First-principles data

| Compound | Symmetry | Case | lab value | Method | Remark | Result |
|---|---|---|---|---|---|---|
| C12H10N2Te2 | P1 | - | - | DFT-LDA | doubtful: it includes the strain energy of another functional's geometry | E_form 0.09 eV per atom |
| intermetallic Fe2Pt2Ni7 | C2/m | - | - | DFT (PBEsol) | - | density ρ 11.99 g cm⁻³; average nearest-neighbor distance 2.450 Å; unit-cell edge length a 7.976 Å; b-axis length 3.598 Å; c 9.135 Å; cell angle beta (conventional cell) 105.3 degrees |
| CsRbCa2Bi2 | P4mm | - | - | DFT (PBEsol) | - | softest optical mode frequency at q = 0 (negative if unstable) 42.89 cm^-1 |
| Hf4TiS5Se5 | P3m1 | - | - | r²SCAN+D3(BJ) | - | cell volume per atom 23.2 Å3/atom |
| Pt2AuCu2Pd3 | C2/m | +1.2% uniaxial strain along [010] | - | DFT (PBEsol) | - | density of states N(E) averaged over approximately E_F ± 0.2 eV 0.848 states/eV per atom; E_strain 0.673 meV/atom; tension-positive uniaxial stress 1.492 GPa |
| Cu2HgGeSe3Te | Cm | uniaxial [010] strain of +1.2% | - | r2SCAN meta-GGA | - | maximum distance from Cu to its first-shell neighbors 2.561 Å; average lateral strain -0.400 % |
| NbCr3Al2C2 (niobium chromium aluminum carbide) | P3m1 | (0001) plane strained biaxially by -3%, remaining dimensions unchanged | - | HSE06 hybrid DFT | doubtful: the average over energy may be far from the value at the Fermi level itself, and can even change the other way | density of states N(E) averaged over approximately E_F ± 0.2 eV 0.310 states/eV per atom |
| In4AlSb5 | Cm | - | - | r2SCAN meta-GGA | - | E_form -0.24 eV per atom |
| intermetallic Ta3WAl12 | Immm | (001) plane strained biaxially by +3%, remaining dimensions unchanged | - | r2SCAN meta-GGA | - | computed energy band gap 0.00 eV |
| Cd6S3SeTe2 | Cm | - | - | DFT (PBEsol) | - | E_form -0.49 eV per atom |
| CsCdIrCl6 (cesium cadmium iridium chloride) | P312 | - | - | r2SCAN meta-GGA | doubtful | m_e* 3.78 m0 |
| intermetallic Mn4NiGa5 | P4/mmm | in the Mn4NiAl5 lattice | - | WC | - | density of states N(E) averaged over approximately E_F ± 0.2 eV 0.498 states/eV per atom; spin polarization P close to the Fermi level -22.60 %; maximum spin magnetic moment on a single atom 2.550 μB |
| Ag2MgSiSeTe3 | Cm | - | - | revPBE0 | - | computed smallest direct gap 2.103 eV |
| InAl4P4Sb | R3m | biaxial ε_∥ = +2%, (0001) plane | - | r²SCAN-L | - | hole effective mass m_h* harmonically averaged over directions 0.308 m0; E_strain 8.756 meV/atom; mean in-plane stress (negative in compression) 3.028 GPa |
| Rh4NiSi2 (rhodium nickel silicide) | R-3m | - | - | AM05 | doubtful: it includes the strain energy of another functional's geometry | E_form -0.63 eV per atom |
| ScAlCl6 | - | sheet, +1.5% biaxial strain in its plane | - | PET-OMat-S (machine-learned potential) | - | E_strain 2.339 meV/atom; mean in-plane 2D stress (positive = tensile) 0.573 N/m |
| AgC2N3 | Pnma | - | - | HSE06 hybrid DFT | - | computed smallest direct gap 5.046 eV |
| In2Te5 (diindium pentatelluride) | Cmc21 | - | - | rev-vdW-DF2 | - | m_e* 0.26 m0 |
| Pt5Cu3 | P4/mmm | - | - | GAM | - | density of states N(E) averaged over approximately E_F ± 0.2 eV 1.193 states/eV per atom |
| WV2S2Se4 | P3m1 | - | - | rev-vdW-DF2 | - | E_form -0.78 eV per atom |
| MnFe8Pt3 | Pmmm | - | - | r2SCAN meta-GGA | not the ground state; doubtful: it relaxed to a cell whose proportions differ from the given one's by over 8% | cell volume per atom 13.3 Å3/atom |
| TaP (tantalum phosphide) | I41md | - | - | r²SCAN+rVV10 | - | cell volume per atom 15.6 Å3/atom |
| Sr5CaO6 (strontium calcium oxide) | C2/m | biaxial ε_∥ = -2%, (010) plane | - | HSE06 hybrid DFT | - | computed energy band gap 4.73 eV |
| ZnO (zinc(II) oxide) | P3m1 | uniaxial [11-20] strain of +1.2% | unstrained ZnO (wurtzite, P63mc): refractive index = 2.008 (one of two listed values) | r2SCAN meta-GGA | - | onset of the high-absorption region (α ≥ 10/μm) 3.035 eV; reflectance at 589 nm 12.55 %; optical constant n at 589 nm 2.041; absorption index k at 589 nm 0.297; optical constant n at 193 nm 2.013; absorption index k at 193 nm 0.407 |